1. non-crystalline HfO2 with 6.7 surface OH groups per square nanometer, H2O adsorbed on a full inhibitor layer of butanoic acid (bound by nPrCOOH + OH* → C4H7O2* + H2O; 5.0 per nm²), 1.19 nm² cell: rev-vdW-DF2//r²SCAN+rVV10 (remark: r2SCAN+rVV10 missed its lab check on layers' densities and losses; one patch of a glass that a learned potential made) molecular adsorption energy (negative if bound) -0.73 eV
2. non-crystalline SiO2 with 4.1 surface OH groups per square nanometer, tricarbonyl(trimethylenemethane)ruthenium adsorbed on a full inhibitor layer of phenol (bound by phenol + OH* → C6H5O* + H2O; 4.1 per nm²), 1.45 nm² cell: r²SCAN+rVV10 (remark: not checked against measurements; one patch of a glass that a learned potential made; the slab has a lower form) molecular adsorption energy (negative if bound) -0.55 eV
3. clean (0001) surface of ruthenium, reaction [C5H6O2]H* + Ru(EtCp)(dmpd) → [C5H6O2]Ru(EtCp)* + Hdmpd (Ru(EtCp)(dmpd) = (2,4-dimethylpentadienyl)(ethylcyclopentadienyl)ruthenium) at a full inhibitor layer of acetylacetone (enol) (bound by Hacac → C5H7O2* + ½ H2; 2.5 per nm²), less one molecule per cell,, 1.57 nm² cell, gas at 10 Pa: transition-state theory on optB88-vdW//r²SCAN+rVV10 (remark: not checked against measurements; with estimated vibrations) log10 of the site-normalized net reaction rate in s⁻¹ at 150 °C, with competing channels neglected -12.7, log10 of the site-normalized net reaction rate in s⁻¹ at 250 °C, with competing channels neglected -9.6, log10 of the site-normalized net reaction rate in s⁻¹ at 350 °C, with competing channels neglected -8.1
4. pristine (100) surface of TiN, bis(N,N'-diisopropylacetamidinato)manganese adsorbed on a full inhibitor layer of aniline (bound by aniline → C6H6N* + ½ H2; 4.5 per nm²), less one molecule per cell,, 1.78 nm² cell: transition-state theory on optB88-vdW//r²SCAN+rVV10 (remark: not checked against measurements; with estimated vibrations) Arrhenius parameter E_a of molecular desorption at 250 °C 1.08 eV, log10 of the first-order rate constant for molecular desorption in s⁻¹ at 150 °C 7.9, log10 of the first-order rate constant for molecular desorption in s⁻¹ at 250 °C 10.4, log10 of the first-order rate constant for molecular desorption in s⁻¹ at 350 °C 12.0
5. clean (110) surface of tungsten, reaction [C4H9S]* + SiH3(NiPr2) → NiPr2* + [C4H9S]SiH3 (SiH3(NiPr2) = (diisopropylamino)silane) at a full inhibitor layer of butanethiol (bound by BuSH → C4H9S* + ½ H2; 6.1 per nm²), 1.48 nm² cell: optB88-vdW//r²SCAN+rVV10 (remark: not checked against measurements; from a constrained structure, not a true saddle) E_TS relative to the separated reactants 7.80 eV, barrier height measured from the adsorbed state 8.33 eV
6. clean (100) surface of copper, tetrakis(dimethylamido)hafnium adsorbed on a full inhibitor layer of aniline (bound by aniline → C6H6N* + ½ H2; 3.9 per nm²), 1.01 nm² cell: r²SCAN+rVV10 nearest-neighbor distance from the molecule's H to inhibitor C 2.69 angstrom, precursor Hf height above the top non-hydrogen atom of the undisturbed layer 2.8 angstrom, adsorbate net charge from Bader analysis 0.00 e